Hf6CuZn5 (Immm), (001) surface, 13.8 Å film; DFT (r2SCAN); calculated band gap 0.00 eV
Al<sub>2</sub>Ga<sub>3</sub>In<sub>3</sub>P<sub>2</sub>As<sub>6</sub> (C2, No. 5); hybrid DFT (HSE06); calculated band gap 1.44 eV
PdPt<sub>4</sub>Ti<sub>5</sub> (110) surface (P4/mmm, No. 123), t<sub>film</sub> = 3.9 Å; DFT (PBEsol); calculated band gap 0.00 eV
Al<sub>3</sub>CoNb<sub>2</sub> (P6<sub>3</sub>/mmc, No. 194); optB86b-vdW; calculated band gap 0.00 eV
ULiN<sub>2</sub> (001) surface (I4<sub>1</sub>/amd, No. 141), t<sub>film</sub> = 8.3 Å; DFT (LDA); calculated band gap 0.00 eV
zincblende beryllium polonide; DD-r2SCANH; calculated band gap 2.45 eV
BeHg3Te4 (I-42m), (100) surface, 12.6 Å film; DFT (r2SCAN) (remark: doubtful: the cells may differ in a second way, such as a distortion that only some of them made, so their differences needn't come from the stated change); calculated band gap 1.09 eV
Zn<sub>2</sub>GeTe<sub>4</sub> (101) surface (I-42m, No. 121), t<sub>film</sub> = 21.3 Å; hybrid DFT (HSE06); calculated band gap 1.53 eV
TiIrP (P-62m), (10-10) surface, 5.4 Å film; hybrid DFT (HSE06); calculated band gap 0.00 eV
BiNbZr<sub>2</sub> (110) surface (P4/mmm, No. 123), t<sub>film</sub> = 12.9 Å; HSE03; calculated band gap 0.00 eV
TlY<sub>2</sub>CsSe<sub>4</sub> (P-6m2, No. 187); optPBE-vdW; calculated band gap 1.64 eV
Zr<sub>2</sub>HfCa<sub>3</sub>N<sub>6</sub> (C2/m, No. 12); r2SCAN+rVV10; calculated band gap 0.80 eV